Calculated properties

| formula | system | functional | remark | ¹¹⁵In quadrupole coupling C_Q (eQV_zz/h) [MHz] | quadrupole asymmetry parameter η |
|---|---|---|---|---|---|
| underdense amorphous InGaZnO4 of density 4.75 g/cm³ | In atom (bonded to 5 O at 2.08 to 2.20 Å), sample 1, generated by quenching, no defect introduced | r²SCAN | such values missed their lab check, which had only other elements; a learned potential made the glass | 233 | 0.83 |